First-principles data

PBEsol on rescaled r²SCAN geometries run on Cu in Fm-3m, Ru_Cu-C_i pair, supercell, N_sites = 108 (remark: not checked against measurements) finished: E_bind for the most energetically favourable geometry found (positive if bound) = 1.007 eV